Computed values

| formula | symmetry | case | method | theoretical band gap Eg [eV] |
|---|---|---|---|---|
| Ag₃Au₃Sb₂S₆ | P1 | - | HSE06 | 1.6 |
| Co₃Se₂S | Pmmn | without spin polarization | r2SCAN | 0.0 |
| BaAg₂S₂ | P3̄m1 | - | HSE06 | 2.0 |
| Th₂N₂S | P3̄m1 | - | r2SCAN+rVV10 | 1.7 |